1. Hf2MoPtSi2 in Pmc21: r²SCAN average volume per atom 16 Å^3/atom